crystal, space group, case, theory, remark, result
monoclinic ordered Ge2.5Si1.5C3, Cm, (001) in-plane biaxial strain of +1%, PET-OMat-S (machine-learned potential), -, volume 13 Å³/atom
W2Rh2CoAl5, P-1, P-1 order, HSE06, -, calculated band gap 0.0 eV
tetragonal Al5NbTi2, I4/mmm, under +6.75% shear between [100] and [001], r2SCAN, -, density of states within about 0.2 eV of the Fermi level 0.578 states/eV per atom; energy relative to the unstrained cell 26.29 meV/atom; shear stress 7.824 GPa
triclinic C44H34N2S6, P-1, -, LDA, -, volume 9 Å³/atom
monoclinic HfSe8TaTiZr, Cm, P = 1 GPa, BEEF-vdW, -, volume 24 Å³/atom
MgZnGa2Al2O8, Imm2, -1.5% biaxial strain in the (001) plane, HSE06, -, longest distance from Mg to its first shell of neighbours 1.957 Å; strain normal to the (001) plane 1.698 %
tetragonal Ba4ISbTe2, I4/mmm, -, HSE06, doubtful: it includes the strain energy of another functional's geometry, formation energy -1.8 eV/atom
tetragonal Al2CoCuRu, P4mm, -, LDA, -, density of states within about 0.2 eV of the Fermi level 0.712 states/eV per atom
monoclinic AuRhS2, P2/c, -, PET-OMat-S (machine-learned potential), -, shear modulus (Hill average) 34.83 GPa; Young's modulus (Hill average) 93.86 GPa; Poisson's ratio (Hill average) 0.347; longitudinal speed of sound in a polycrystal 4.306 km/s; transverse speed of sound in a polycrystal 2.082 km/s; elastic Debye temperature 262.0 K
trigonal P4SrZn5, P-3m1, -, SOGGA, -, formation energy -0.3 eV/atom
cubic PdRuTi6, Pm-3, -, MACE-MPA-0 (machine-learned potential), doubtful: the cell is unstable against strain in DFT, shear modulus (Hill average) 18.92 GPa; Young's modulus (Hill average) 54.32 GPa; elastic constant C11 167.5 GPa; elastic constant C12 127.0 GPa; elastic constant C44 18.07 GPa; Poisson's ratio (Hill average) 0.436
monoclinic Cu3Ir, C2/m, -, r2SCAN, -, density of states within about 0.2 eV of the Fermi level 0.645 states/eV per atom; mean Fermi velocity 4.074 10⁵ m/s
monoclinic Ge2Ni3Ru3Si2, Cm, (010) in-plane biaxial strain of -0.5%, r2SCAN, -, lattice constant a 12.34 Å; lattice constant b 3.857 Å; lattice constant c 6.887 Å; density 8.278 g/cm³; mean distance to the nearest neighbour 2.356 Å; shortest distance from Ru to its first shell of neighbours 2.392 Å
monoclinic Al3HfNiPt2Zr2, Cm, -, HSE12s, -, calculated band gap 0.0 eV
rhombohedral Ag3Mn3S8V, R-3m, -, PBEsol+DMFT, -, largest lasting moment of a d shell in the paramagnet 3.545 μB; largest instantaneous moment of a d shell 3.731 μB
monoclinic ordered Si1.5Ge0.5C3, Cm, -1.2% uniaxial deformation along [100], r2SCAN, -, volume 10 Å³/atom
orthorhombic Li3SbTe4, Cmmm, -, PET-MAD-S 1.6 (machine-learned potential), -, bulk modulus 36 GPa
monoclinic ClGe2H4IK2, Pm, -, HSE06, doubtful, electron effective mass 0.39 m_e
Zr4SnS10, C2/m, -, BEEF-vdW, doubtful: it includes the strain energy of another functional's geometry, formation energy -1.4 eV/atom
MgB4, Pnma, +1.2% biaxial strain in the (100) plane, PBEsol, -, "hole mass (harmonic mean over directions) 0.316 m_e; energy relative to the unstrained cell 2.667 meV/atom; mean in-plane stress, positive in tension 4.054 GPa"
rhombohedral CuIMn2O6, R3, -, CHGNet 0.3.0 (machine-learned potential), -, lowest optical phonon at the zone centre (negative if imaginary) 72.17 cm⁻¹
triclinic As4BeGeSiZn, P1, -, HSE06, -, formation energy -0.3 eV/atom
rhombohedral Al2B3Ga2P7, R3m, -, MACE-MPA-0 (machine-learned potential), -, shear modulus (Hill average) 45.56 GPa; Young's modulus (Hill average) 118.7 GPa; elastic constant C11 156.9 GPa; elastic constant C12 70.86 GPa; elastic constant C13 58.06 GPa; elastic constant C33 217.3 GPa
monoclinic Pt2S6Zr, C2/m, -, rev-vdW-DF2, -, volume 20 Å³/atom
Lu2C, R-3m, on the lattice of Y2C, PBEsol, -, density of states within about 0.2 eV of the Fermi level 0.767 states/eV per atom; mean Fermi velocity 2.338 10⁵ m/s; shear modulus (Hill average) 30.43 GPa; Young's modulus (Hill average) 74.43 GPa; elastic constant C11 141.9 GPa; elastic constant C12 32.32 GPa
trigonal ordered Cd0.375Mg0.625S0.5Se0.5, P3m1, -, MACE-MPA-0 (machine-learned potential), -, formation energy -1.1 eV/atom
hexagonal S4Sn3Te4W, P-6m2, keeping the WMo3S4Te4 lattice, rev-vdW-DF2, -, density of states within about 0.4 eV of the Fermi level 0.449 states/eV per atom
SrSbAsO6, P-31m, -, OFR2, doubtful, hole mass (harmonic mean over directions) 3.788 m_e
orthorhombic Ni5Ti, Cmmm, (001) in-plane biaxial strain of +0.75%, r2SCAN, -, lattice constant a 3.556 Å; lattice constant b 10.64 Å; lattice constant c 3.529 Å; density 8.486 g/cm³; mean distance to the nearest neighbour 2.478 Å; shortest distance from Ti to its first shell of neighbours 2.505 Å
rhombohedral Al3Cu3Rh, R3m, -, MACE-MPA-0 (machine-learned potential), -, shear modulus (Hill average) 47.91 GPa; Young's modulus (Hill average) 126.5 GPa; elastic constant C11 167.2 GPa; elastic constant C12 83.39 GPa; elastic constant C13 82.58 GPa; elastic constant C33 233.9 GPa
tetragonal Cu2PtTi, P4/mmm, -, r²SCAN-L, -, density of states within about 0.2 eV of the Fermi level 1.004 states/eV per atom; mean Fermi velocity 2.961 10⁵ m/s; spin polarisation near the Fermi level 12.17 %; largest spin moment on one atom 0.564 μB
cubic Fe7Ge, Fm-3m, -, SevenNet-l3i5 (machine-learned potential), without LO-TO splitting, highest zone-center phonon 275 cm-1